Computed values

formula, symmetry, system, method, remark, "As 3d core-electron binding energy shift ΔCEBE referenced to defect-free bulk (initial-state model, mean of 3 atoms at a distance of 2.9 Å from the defect centre) [eV]", "As 3d core-electron binding energy shift ΔCEBE referenced to defect-free bulk (initial-state model, mean of 2 atoms at a distance of 4.3 Å from the defect centre) [eV]", "As 3d core-electron binding energy shift ΔCEBE referenced to defect-free bulk (initial-state model, mean of 3 atoms at a distance of 5.3 Å from the defect centre) [eV]"
zinc-blende GaAs, F-43m, "Cu on Ga's site next to a vacancy of As, charge +1", r2SCAN, such values missed their lab check; one k-point can split like atoms by about 0.3 eV, -0.30, 0.39, 0.48